First-principles data

HSE06 gives a Si dangling bond (backed by two Si and one O) near the interface of SiO2 on Si(001) under 1.5% biaxial tension (0.8 Å on the silicon side of interface no. 2) (remark: one site in one model; this method missed its lab check) a one third of the trace of the 29Si hyperfine tensor A, atom with the most spin, charge state 0 of -480.4 MHz.

HSE06 gives interstitial hydrogen near the interface of SiO₂ with Si₀.₇₅Ge₀.₂₅(001) pseudomorphically strained to Si (3.9 Å from interface 2 inside Si₀.₇₅Ge₀.₂₅, charge-dependent bonding: 2 Si at +1, 1 Si at -1) (remark: one site in one model; this method missed its lab check) a one third of the trace of the 29Si hyperfine tensor A, atom with the most spin, charge state 0 of -131.9 MHz.

HSE06 gives a Si dangling bond (backed by two Si and one O) with B in place of the Si near the interface of HfO2/SiO2 on Si(001) (top interface SiO₂/Si(001), no. 1, 0.6 Å on the Si side) (remark: one site in one model; its depth differs with its charge; this method missed its lab check) a one third of the trace of the 29Si hyperfine tensor A, atom with the most spin, charge state +1 of -214.5 MHz.

HSE06 predicts that interstitial H near the SiO₂/GaN interfaces on both polar faces (SiO₂ side of interface 2 between N-polar GaN(0001̄) and amorphous SiO₂, depth 0.1 Å, coordinated by 1 N in the +1 charge state and 1 Si in the -1 state) (remark: one site in one model; the H stays a proton, with its electrons on the stack's own atoms; this method missed its lab check) has a one third of the trace of the 29Si hyperfine tensor A, atom with the most spin, charge state 0 of -878.6 MHz.